Computed values

| Compound | Case | Functional | Remark | Excess energy per atom relative to the bulk metal [eV] |
|---|---|---|---|---|
| cluster of 5 nickel atoms on a bare (10-10)-oriented wurtzite ZnO substrate | lowest-energy structure found, unreacted with the surface | rev-vdW-DF2 | the same calculation in r2SCAN+rVV10 missed its lab check | 1.42 |